Crystal; Symmetry; Functional; Remark; Magnetic moment [μB/atom]
TiGa2Sn2; No. 59; r²SCAN; -; 0.00
RbBC7; No. 187; r²SCAN+rVV10; -; 0.00
Mg3SnP2Se2; Pmc21; r²SCAN+rVV10; -; 0.00
Li3AlF6; P21/c; r²SCAN0; -; 0.00
Ag5(BF4)2F4; P-1; r²SCAN; the magnetic order is undecided; 0.05
W2RhZn; No. 99; r²SCAN; -; 0.00
CaCu3O4; No. 65; r²SCAN+U+rVV10; -; 0.00
Li2Ni5MnO8; No. 131; r²SCAN+U; -; 0.00
TiSeF8; P-421c; r²SCAN+rVV10; -; 0.00
GeTaSe4; No. 58; r²SCAN+rVV10; -; 0.00
VAu2N; No. 44; r²SCAN; -; 0.00
Ru2Cu4Si; I4/mmm; r²SCAN; -; 0.00
YZn2MoO6; I41/acd; r²SCAN; the magnetic order is undecided; 0.00
CoPd7Ga4; Pm; r²SCAN; -; 0.00
BiMgF6; No. 225; r²SCAN; -; 0.00
Fe3GaRh2O9; No. 193; r²SCAN+U; the magnetic order is undecided; 0.33
NaWSi2; No. 63; r²SCAN; the magnetic order is undecided; 0.02
La8Fe4Ti4P3N12S; No. 99; r²SCAN; -; 0.00
MnFe; P4/mmm; r²SCAN; -; 1.25
CoAlB; No. 189; r²SCAN; -; 0.00
Ti3CrC4; I4/mmm; r²SCAN; -; 0.00
YTiN2; No. 143; r²SCAN; -; 0.00
GeIrO4; No. 14; HSE06; -; 0.00
Cu3Sb2; Pnma; PBEsol; -; 0.00
RaRhCuH6; P312; r²SCAN; -; 0.00
SrSO4; No. 88; r²SCAN; -; 0.00
GdMnO3; Pnma; r²SCAN+U; -; 0.60
MnSnO4; P2/c; r²SCAN+U+rVV10; -; 0.00
FeCo2; No. 164; r²SCAN; -; 2.19
MoMn3Al2Ge2; No. 115; r²SCAN; -; 0.28
Au4MoO4; No. 14; r²SCAN; -; 0.00
V2CuSn; P21/m; r²SCAN; the magnetic order is undecided; 0.00